First-principles data

According to GGA-PBEsol, MgCdSn2Si4O12 (space group C2) has a ΔE_mix vs. C2/c CdSnSi2O6 and C2/c MgSnSi2O6 of 5.537 meV per atom.